{"formula": "TiSi (010)", "sg": "Cmmm, No. 65", "case": "8.4 Å thin film", "xc": "PBE", "work function [eV]": 3.6}
{"formula": "Pb3SiC2", "case": "two-dimensional (2D) nanosheet", "xc": "PBE", "remark": "doubtful", "work function [eV]": 4.5}
{"formula": "hexagonal close-packed Ni (0001)", "case": "12.3 Å thin film", "xc": "PBE", "work function [eV]": 5.1, "experiment": "Ni (fcc, Fm-3m): work function 5.15 eV"}
{"formula": "Ni3Sn4 (001)", "sg": "C2/m, No. 12", "case": "5.0 Å thin film", "xc": "PBEsol", "work function [eV]": 4.4}
{"formula": "HfNbCN (11-20)", "sg": "R3m, No. 160", "case": "9.4 Å thin film", "xc": "r2SCAN+rVV10", "work function [eV]": 3.3}
{"formula": "AuGa2", "case": "slab cut parallel to the (111) plane, around 7 angstroms thick, outermost gallium swapped out for indium", "xc": "PBE", "work function [eV]": 3.8}
{"formula": "ordered W0.5Mo0.5O3", "sg": "Amm2, No. 38", "case": "two-dimensional (2D) nanosheet, number of layers: 2", "xc": "r²SCAN", "remark": "doubtful", "work function [eV]": 9.0}
{"formula": "Ti4AgCu", "sg": "P4/mmm", "case": "(110) surface, 6.2 Å film", "xc": "r2SCAN+rVV10", "work function [eV]": 4.1}
{"formula": "PdSn4 (001)", "sg": "Ccce, No. 68", "case": "6.5 Å thin film", "xc": "r²SCAN", "work function [eV]": 4.3}
{"formula": "Sc5InN6 (100)", "sg": "C2/m, No. 12", "case": "4.8 Å thin film", "xc": "PBE", "work function [eV]": 3.5}
{"formula": "RhPd2 (0001)", "sg": "P-3m1, No. 164", "case": "20.2 Å thin film", "xc": "LDA", "work function [eV]": 5.4}
{"formula": "CaBe2Ge2 (100)", "sg": "P4/nmm, No. 129", "case": "8.1 Å thin film", "xc": "PBE", "work function [eV]": 3.9}